Computed values

bare GaAs(110) following bromine adsorption, 1.5 × 10¹⁴ cm⁻² Br added, 1.35 nm² slab cell | r2SCAN+rVV10 (remark: from a provisional projection) | initial-state average ICOHP of the back bonds to As left unbroken, for surface Ga that gains 1 added Br neighbors: -5.45 eV | mean ICOHP of the intact Ga–As back bonds after modification, for surface Ga bonded to 1 added Br: -4.74 eV